Formula  Space group  Case  Theory  Remark  Result
PtPdTe4  C2/m  (110) surface, 4.0 Å film  DFT (PBEsol)  -  density of states N(E) averaged over approximately EF ± 0.2 eV 0.598 states/eV per atom
YAuIn  P31m  neutral Y vacancy, 27-atom cell, from the pure elements  MACE-MPA-0 (machine-learned potential)  -  E_form 2.84 eV
TiNb2C3(010) slab  C2/m, no. 12  14.0 Å thick film  hybrid DFT (HSE06)  -  theoretical electronic band gap 0.00 eV
tetragonal Fe2B  I4/mcm  Cd substituting for Fe, 1 in 16  hybrid DFT (HSE06)  doubtful: it includes the strain energy of another functional's geometry  substitution energy E_sub 2.60 eV
IrCo2Ni  P4/mmm  -  hybrid DFT (HSE06)  -  density of states N(E) averaged over approximately EF ± 0.4 eV 0.373 states/eV per atom; spin polarisation near the Fermi level -57.28 %; Hill-averaged shear modulus GH 64.72 GPa; VRH-averaged elastic modulus E 174.0 GPa; elastic tensor component C11 251.2 GPa; elastic tensor component C12 118.0 GPa
Zn4YCa(100) slab  Immm, no. 71  8.8 Å thick film  PET-OMat-S (machine-learned potential)  -  surface formation energy 0.96 J/m^2
BiKSSe(11-20) slab  R3m, no. 160  6.2 Å thick film  hybrid DFT (HSE06)  -  mean nearest-neighbor separation 2.729 Å; slab thickness d between the centres of the outermost atoms 4.632 Å; shortest interatomic distance d_min 2.425 Å
D022 Al3V  I4/mmm, no. 139  Sn replacing Al (site 2 of 2), 1-in-27 replacement  DFT (LDA)  doubtful: it includes the strain energy of another functional's geometry  substitution energy E_sub 1.15 eV
Al5GaMn4(100) slab  C2/m, no. 12  17.7 Å thick film  hybrid DFT (HSE06)  -  theoretical electronic band gap 0.00 eV
Cu3La3Sb4  I-43d, no. 220  Ge replacing Sb, doped with 12.5% germanium  DFT (PBEsol)  -  theoretical energy separation between the highest filled and lowest empty states 0.000 eV
Ir2YO6(11-20) slab  P-31m, no. 162  5.2 Å thick film  DFT (PBEsol)  not the ground state; doubtful  work function 5.57 eV
Nb3WV2C6  Pm  neutral C vacancy (site 6 of 6), 24-atom cell, from the pure elements  PET-OMAD-S (machine-learned potential)  -  E_form -0.20 eV
Ni3Ru5(11-20) slab  P-6m2, no. 187  4.0 Å thick film  r²SCAN+rVV10  -  theoretical electronic band gap 0.00 eV
LuF3  Pm-3m, no. 221  -  hybrid DFT (HSE06)  -  theoretical largest energy gap near the Fermi level 8.984 eV; theoretical energy separation between the highest filled and lowest empty states 8.984 eV
Ta7Se12  C2/m, no. 12  freestanding sheet, layer count 1  rVV10  -  cleavage energy 0.49 J/m^2
ZrSc2N3  Immm, no. 71  -  r²SCAN+D3(BJ)  -  density of states N(E) averaged over approximately EF ± 0.2 eV 0.182 states/eV per atom
BaLi2SiSTe2Se  Cm, no. 8  -  DFT (PBEsol)  -  effective mass of electrons 0.37 m_0
IrIn2  -  (110) film, about 9 Å thick  hybrid DFT (HSE06)  -  work function 4.30 eV
Al4CuCo3  P4/mmm, no. 123  Cd replacing Al (13-fold site), 1-in-16 replacement  r²SCAN+SOC  -  density of states N(E) averaged over approximately EF ± 0.4 eV 0.364 states/eV per atom
Zn3S2Te(10-10) slab  P63mc, no. 186  10.3 Å thick film  DFT (r2SCAN)  -  E_vac − E_CBM 3.95 eV
CdSb2  P-3m1  P substituting for Sb, 1 in 18  DFT (LDA)  -  density of states N(E) averaged over approximately EF ± 0.4 eV 0.424 states/eV per atom
Al2AgTi(100) slab  I-4m2, no. 119  9.7 Å thick film  HLE17  -  density of states N(E) averaged over approximately EF ± 0.2 eV 0.997 states/eV per atom
NiRu2Mo3  P-6m2, no. 187  neutral Ni vacancy, 54 atoms per supercell, pure elements as reference  hybrid DFT (HSE06)  doubtful: it includes the strain energy of another functional's geometry  E_form 1.97 eV
2H-NbS2  -  Sr replacing Nb, 1-in-8 replacement  rVV10  doubtful: the cells may differ in a second way, such as a distortion that only some of them made, so their differences needn't come from the stated change  density of states N(E) averaged over approximately EF ± 0.4 eV 0.640 states/eV per atom